Calculated properties

AlN, defect pair of a S-on-N substitution and a Sc-on-Al substitution (S(N)–Sc(Al)), charge state 0, total spin 1/2, point group approx. Cs
functional: HSE06
total net spin on aluminum atoms: 0.23 electrons
total net spin on nitrogen atoms: 0.16 electrons
total net spin on sulfur atoms: 0.07 electrons
total net spin on scandium atoms: 0.54 electrons

alpha-Al2O3 in R-3c, Hf on Al's site next to interstitial O, charge 0, spin 1/2, about C1 symmetry
functional: DD-PBE0 on HSE06 geometries
remark: this charge is never the stable one
total net spin on aluminum atoms: -0.02 electrons
total net spin on hafnium atoms: 0.02 electrons
total net spin on oxygen atoms: 1.01 electrons